formula	space group	functional	calculated lowest direct energy gap at the G0W0 level including spin–orbit interaction [eV]	smallest vertical gap minus band gap by single-shot GW including spin-orbit effects [eV]
CdBe4Te5	I-4	G₀W₀@r2SCAN (with r2SCAN's spin-orbit coupling added)	3.69	0.64
trigonal zinc tantalate (ZnTa₂O₆)	P3̄1m	G₀W₀@r2SCAN (with r2SCAN's spin-orbit coupling added)	5.46	0.34
Nb9VO25	I-4	G₀W₀@r2SCAN (with r2SCAN's spin-orbit coupling added)	3.89	0.25
Ag2Mg3Te4	P-43m	G₀W₀@r2SCAN (with r2SCAN's spin-orbit coupling added)	1.92	0.00
Lu3ZnPO3F2	R-3m	G₀W₀@r2SCAN (with r2SCAN's spin-orbit coupling added)	2.29	0.00
hexagonal Al3 C3 Y1	P6₃/mmc	G₀W₀@r2SCAN (with r2SCAN's spin-orbit coupling added)	1.72	1.05
monoclinic Al1 Ga1 Sc2 Te6	Cm	G₀W₀@r2SCAN (with r2SCAN's spin-orbit coupling added)	1.02	0.02
InGa3(BO3)4	R32	G₀W₀@r2SCAN (with r2SCAN's spin-orbit coupling added)	5.63	0.26
Lu2S3	R-3m	G₀W₀@r2SCAN (with r2SCAN's spin-orbit coupling added)	4.23	0.59
LiZnTaO4	Imma	G₀W₀@r2SCAN (with r2SCAN's spin-orbit coupling added)	4.49	0.21
hexagonal Mg1 Se1 Si1 Sr4 Te2	P6₃/mmc	G₀W₀@r2SCAN (with r2SCAN's spin-orbit coupling added)	2.06	0.64
alpha-gallium oxide	R3̄c	G₀W₀@r2SCAN (with r2SCAN's spin-orbit coupling added)	5.49	0.26
Sb8O11	Cm	G₀W₀@r2SCAN (with r2SCAN's spin-orbit coupling added)	3.38	0.18
orthorhombic Cd1 S3 Sr2	Pnma	G₀W₀@r2SCAN (with r2SCAN's spin-orbit coupling added)	3.87	0.00
orthorhombic Ba1 Mo1 Nb2 O6	Cmcm	G₀W₀@r2SCAN (with r2SCAN's spin-orbit coupling added)	2.01	0.00
hexagonal B1 C1 Na1	P6₃/mmc	G₀W₀@r2SCAN	2.10	0.13
triclinic As1 S3	P1	G₀W₀@r2SCAN (with r2SCAN's spin-orbit coupling added)	3.49	0.41
monoclinic Cs1 S3 W1	C2/m	G₀W₀@r2SCAN (with r2SCAN's spin-orbit coupling added)	2.56	0.14
tetragonal Cd6 Hg3 Li2 Se8 Sn1 Te4	P4̄	G₀W₀@r2SCAN (with r2SCAN's spin-orbit coupling added)	1.26	0.00
tetragonal Be2 Cd1 Te4 Zn1	I4̄	G₀W₀@r2SCAN (with r2SCAN's spin-orbit coupling added)	2.97	0.06
rhombohedral LuAP (LuAlO₃)	R3c	G₀W₀@r2SCAN (with r2SCAN's spin-orbit coupling added)	7.89	0.00
Sb2SeS2	R-3m	G₀W₀@r2SCAN (with r2SCAN's spin-orbit coupling added)	0.70	0.00
rhombohedral Mg1 Te4 Y2	R3̄m	G₀W₀@r2SCAN (with r2SCAN's spin-orbit coupling added)	2.83	0.77
hexagonal arsenic trisulfide (As₂S₃)	P6₃cm	G₀W₀@r2SCAN (with r2SCAN's spin-orbit coupling added)	3.08	0.40